| Formula | Space group | System | Theory | Result |
|---|---|---|---|---|
| HfPdAgGa | #216 | lattice fixed to that of HfPdCuGa | HSE06 | density of states within about 0.2 eV of the Fermi level 0.244 states/eV per atom; mean Fermi velocity 6.834 10⁵ m/s |
| Y2Cu3Ga | Cm | - | HSE06 | density of states within about 0.2 eV of the Fermi level 0.518 states/eV per atom |
| ordered HfS$_{0.5}$SeTe$_{0.5}$ | #156 | - | rev-vdW-DF2 | density of states within about 0.2 eV of the Fermi level 0.215 states/eV per atom |
| Mo$_2$Si | #140 | lattice fixed to that of Ta$_2$Si | PBEsol | density of states within about 0.2 eV of the Fermi level 0.862 states/eV per atom |